Compound  Case  Theory  Remark  In 3d XPS binding energy shift vs. the mean over In atoms in the defect-free film [eV]
amorphous InGaZnO4 of low density (5.53 g/cm³)  In atom (neighbours O at 2.08, 2.13 and 2.26 Å; H at 1.69 Å; nearest metal Ga at 3.37 Å; 1.69 Å from the defect) at an O vacancy holding one H (charge -1; as H on metal; the missing O was bonded to 2 In and 1 Zn; nearest metals Zn at 1.7 Å, In at 1.7 Å, In at 2.3 Å, Zn at 3.2 Å and In at 3.3 Å)  LAK ΔSCF on r²SCAN geometries  not checked against measurements; a learned potential made the glass; metals trap two of the electrons, and in HSE06 such forms are almost never as stable as charge +1; without the cell's charged background, about 0.2 eV higher per unit of positive charge  -0.05